First-principles data

| Compound | Case | Theory | Remark | Shortest bond length Al-N [Å] | Longest bond length Al-N [Å] | Bond length Al-C (to the adsorbate) [Å] |
|---|---|---|---|---|---|---|
| AlN(0001), with three F for every four top Al atoms | surface Al atom (bonded to 3 N, and to C of the adsorbate; 1.6 Å below the adsorbate-free surface's top heavy atom) beside reacted ZnEt2 (split into C2H5Zn (on F) and C2H5 (on Al)), coverage 1.00 per nm² | r²SCAN+rVV10 | the slab has an unscreened polarization field; other products may be lower | 1.93 | 1.94 | 1.99 |